trigonal ordered Mg0.5Zn0.5Se (space group P3m1), neutral H interstitial defect, 36-atom cell, chemical potentials of the pure elements; DFT-PBE (remark: doubtful: it includes the strain energy of another functional's geometry); defect formation energy: 1.92 eV
orthorhombic dimolybdenum carbide (space group Pbcn), (001) surface plane, 7.8 Å thick film; DFT-PBEsol; work function: 3.74 eV; vs observed: Mo2C (phase not stated): work function = 4.74 eV
orthorhombic MgPb (space group Pmma), (100) surface plane, 10.7 Å thick film; DFT-PBEsol; surface energy: 0.45 J/m2
hexagonal SrInSn (space group P6_3/mmc); DFT-HSE06; calculated band gap: 0.00 eV